At the EAM (force field) level, a (11-20)-oriented trigonal Ta₂W₃Mo₄ surface [P-3m1] (6.7 Å film) shows a specific surface energy of 2.3 J m-2.

At the r2SCAN+SOC level, a (10-10)-oriented hexagonal Ca₆AuSb₂ surface [P-62m] (7.1 Å film) (remark: doubtful: it includes the strain energy of another functional's geometry) shows a specific surface energy of 0.6 J m-2.

According to PET-MAD-S 1.6 (machine-learned potential), a (11-20)-oriented trigonal Ta₂Nb₂CN surface [P3m1] (6.2 Å film) has a specific surface energy of 3.2 J m-2.

According to vdW-DF2, a (11-20)-oriented hexagonal Mn₂Co₂SiGe surface [P-6m2] (6.0 Å film) (remark: doubtful: it includes the strain energy of another functional's geometry) has a specific surface energy of 1.2 J m-2.

According to HISS, a (110)-oriented cubic V₃W surface [Fm-3m] (6.4 Å film) (remark: doubtful: it includes the strain energy of another functional's geometry) has a specific surface energy of 3.2 J m-2.

At the HSE06 level, a (100)-oriented orthorhombic ZnInNO surface [Pca2₁] (11.7 Å film) shows a specific surface energy of 1.2 J m-2.

According to WC, a (110)-oriented triclinic Au₁₃Cu₂ surface [P-1] (7.9 Å film) (remark: doubtful: it includes the strain energy of another functional's geometry) has a specific surface energy of 1.5 J m-2.

At the HSE06 level, a (110)-oriented tetragonal CrMnAl₂ surface [P4mm] (10.2 Å film) (remark: doubtful: it includes the strain energy of another functional's geometry) shows a specific surface energy of 2.0 J m-2.

At the HSE06 level, the (110) surface of Co2Pd3Ni4 [C2/m] (10.2 Å film) (remark: doubtful: it includes the strain energy of another functional's geometry) shows a specific surface energy of 1.4 J m-2.

At the r²SCAN level, a (010)-oriented triclinic RbSbF₃Br surface [P-1] (20.4 Å film) shows a specific surface energy of 0.1 J m-2.

At the WC level, the (010) surface of NaO2Br [P21/c] (17.0 Å film) (remark: doubtful: it includes the strain energy of another functional's geometry) shows a specific surface energy of 0.2 J m-2.

At the TM level, a (101)-oriented tetragonal CsRh₂As₂ surface [I4/mmm] (7.7 Å film) (remark: doubtful: it includes the strain energy of another functional's geometry) shows a specific surface energy of 1.0 J m-2.